Computed values

Task: estimate the LDA on r2SCAN+rVV10 geometries result for (001)-oriented polar orthorhombic Hf0.5Zr0.5O2 (space group Pca2_1) between short-circuited nitrogen-terminated TiN(111) electrodes (8 cation planes thick, ordered alloy, rock-salt TiN strained to fit the film, abrupt single-domain model, polarization counted from cubic fluorite, with 1 O added for each outermost cation at its top interface, polarized away from the top interface) (remark: not checked against measurements; an electrode reconstructed; sensitive to spin).
Answer: internal electric field along the film normal (positive along the polarization) 3.2 MV/cm

Q: What does TASK on r2SCAN+rVV10 geometries give for a short-circuited Al(111)/HfO2(001)/Al(111) capacitor with a polar Pca2_1 film (8 cation planes thick, fcc Al strained to fit the film, abrupt single-domain model, polarization counted from cubic fluorite) (remark: not checked against measurements; the electrode is strained by up to 7.3%)?
A: The internal electric field along the film normal (positive along the polarization) is 1.6 MV/cm.

Q: What does PBEsol on r2SCAN+rVV10 geometries give for a shorted capacitor of tetragonal (P4mm) PbTiO3 (001) between Ru-ended RuAl(001) electrodes (16 cation planes thick, ending in TiO2 below and PbO above, CsCl-type RuAl strained to fit the film, abrupt single-domain model, polarized toward the top interface) (remark: not checked against measurements; the electrode is strained by up to 8.0%)?
A: The internal electric field along the film normal (positive along the polarization) is -0.6 MV/cm.

Q: What does RPBE on r2SCAN+rVV10 geometries give for a short-circuited W(110)/Hf0.5Zr0.5O2(001)/W(110) capacitor with a polar Pca2_1 film (8 cation planes thick, ordered alloy, bcc W strained to fit the film, abrupt single-domain model, polarization counted from cubic fluorite, with 1/2 N added for each outermost cation at its top interface, polarized away from the top interface) (remark: not checked against measurements)?
A: The internal electric field along the film normal (positive along the polarization) is 1.7 MV/cm.

Task: estimate the TASK on r2SCAN+rVV10 geometries result for the Pt(111)/w-AlN(0001)/Pt(111) capacitor in short circuit (8 cation planes thick, fcc Pt strained to fit the film, abrupt single-domain model, with 1 N removed and 1 O added for each outermost cation at its top interface, polarized toward the top interface) (remark: not checked against measurements; an electrode reconstructed).
Answer: internal electric field along the film normal (positive along the polarization) -17.4 MV/cm

Q: What does LDA on r2SCAN+rVV10 geometries give for a shorted capacitor of monoclinic (P21/c) Hf0.5Zr0.5O2 (001) between O-ended RuO2(100) electrodes (8 cation planes thick, ordered alloy, clamped to the polar phase's lattice, twofold axis a along the polar phase's long axis, rutile RuO2 strained to fit the film, abrupt single-domain model) (remark: not checked against measurements)?
A: The abs(E_z) in the film is 0.0 MV/cm.

Task: estimate the TASK on r2SCAN+rVV10 geometries result for an MFM capacitor of tetragonal (P4mm) PbZr0.5Ti0.5O3 (001) with its TiC(001) top and bottom electrodes shorted (17 cation planes thick, ending in (Zr,Ti)O2, ordered alloy, rock-salt TiC strained to fit the film, abrupt single-domain model) (remark: not checked against measurements; the electrode is strained by up to 7.7%; carriers spilled into the film in r2SCAN+rVV10, so barriers and fields reflect a pinned band edge, not the interface).
Answer: internal electric field along the film normal (positive along the polarization) -4.5 MV/cm

Task: estimate the r2SCAN+rVV10 result for a shorted capacitor of wurtzite Al0.67Sc0.33N (0001) on Al(111) and under Ru(0001) (8 cation planes thick, ordered alloy with zigzag chains of the rarer cation, fcc Al and hcp Ru strained to fit the film, abrupt single-domain model, polarized away from the top interface) (remark: not checked against measurements).
Answer: internal electric field along the film normal (positive along the polarization) -1.8 MV/cm